First-principles data

crystal; space group; system; functional; remark; result
SrN; C2/m; O substituting for N (6-fold site), 1 in 16; r²SCAN; -; density of states within about 0.4 eV of the Fermi energy 0.429 states/eV per atom
MoTiSi(10-10); P-62m; film thickness 11.9 Å; HSE06; doubtful: it includes the strain energy of another functional's geometry; γ_surf 2.56 J m⁻²